ωB97X-D3(BJ) run on an intermediate of the gas-phase ligand exchange Ni(EtCp)2 + AlH3 → NiH(EtCp) + AlH2(EtCp), triplet, with both the old and the new bonds finished: Ni–C distance (bond broken in the reaction) = 2.20 Å, Mayer bond index of the Ni-C bond that the reaction cleaves = 0.82, Al–H distance (bond broken in the reaction) = 1.65 Å, Mayer bond index of the Al-H bond that the reaction cleaves = 0.59, d(Ni–H) for the bond formed by the reaction = 1.64 Å, Mayer bond order for the nickel–hydrogen bond established in the course of the reaction = 0.41
ωB97X-D3(BJ) run on product complex of the gas-phase protolysis NiCp2 + HI → NiCpI + CpH, triplet electronic state finished: Ni–C distance (bond broken in the reaction) = 2.48 Å, Mayer bond index of the Ni-C bond that the reaction cleaves = 0.43, H–I distance (bond broken in the reaction) = 5.27 Å, Mayer bond index of the H-I bond that the reaction cleaves = 0.00, d(Ni–I) for the bond formed by the reaction = 2.50 Å, Mayer bond order for the nickel–iodine bond established in the course of the reaction = 0.96